compound & symmetry & method & result \\
\hline
Ti3NiIr2Ga2Al & Amm2, No. 38 & r²SCAN & states at Fermi level with spin-orbit coupling 0.19 per eV per atom \\
HfNbGeC & P-3m1, No. 164 & r²SCAN & states at Fermi level with spin-orbit coupling 0.36 per eV per atom \\
Tl3CrSb2Te6 & C2/m & r2SCAN+rVV10 & states at Fermi level with spin-orbit coupling 0.05 per eV per atom \\
LaTa2N4 & Cmcm, No. 63 & r²SCAN & states at Fermi level with spin-orbit coupling 0.19 per eV per atom; cohesive energy with spin-orbit coupling 6.90 eV/atom \\
CaCoIr & Imma, No. 74 & r²SCAN & states at Fermi level with spin-orbit coupling 0.55 per eV per atom; cohesive energy with spin-orbit coupling 4.64 eV/atom \\
MnFeIr4Ga2 & P4/mmm, No. 123 & r²SCAN & states at Fermi level with spin-orbit coupling 0.22 per eV per atom \\
LiPuNb2N4 & P2/m, No. 10 & r²SCAN & states at Fermi level with spin-orbit coupling 0.41 per eV per atom \\
RhPd6Pt5 & Immm & r²SCAN & states at Fermi level with spin-orbit coupling 1.42 per eV per atom \\
Hf4Cr4Si7 & I4/mmm, No. 139 & r²SCAN & states at Fermi level with spin-orbit coupling 0.48 per eV per atom; cohesive energy with spin-orbit coupling 5.26 eV/atom \\
Sc2AuZn & P4/mmm, No. 123 & r²SCAN & states at Fermi level with spin-orbit coupling 0.54 per eV per atom \\
LiAmTiO4 & P4/nmm, No. 129 & r²SCAN & states at Fermi level with spin-orbit coupling 0.22 per eV per atom \\
LaIrZn & Pnma, No. 62 & r²SCAN & states at Fermi level with spin-orbit coupling 0.47 per eV per atom; cohesive energy with spin-orbit coupling 4.55 eV/atom \\